With RPBE//r2SCAN+rVV10, we obtain for the etch step (*O)3SiH + HF(g) + HF(g) → (*O)3SiF + HF(g) + H2(g) (HF replacing H, with a second HF as the proton's relay) on α-cristobalite SiO2(101) with 4.9 Si-H per nm² (1.63 nm² cell) (remark: not checked against measurements) a total adsorption energy of the two co-adsorbed reactants (negative for exothermic adsorption) of -0.26 eV, an overall reaction energy (isolated reactants to isolated products) of -1.24 eV, an energy of the adsorbed products relative to the separated reactants of -1.29 eV and a product desorption energy (total for both gas molecules) of 0.05 eV.